In2Fe2STe3 (P3m1) / HLE17 / net magnetic moment: 0.8 μB per atom
KNp2Se6 (Immm) / HSE06 hybrid DFT / net magnetic moment: 0.7 μB per atom
Fe4Pt3 (R3) / r2SCAN+rVV10 / net magnetic moment: 1.9 μB per atom
Cu5Ni2Co (C2/m) / SCAN / net magnetic moment: 0.3 μB per atom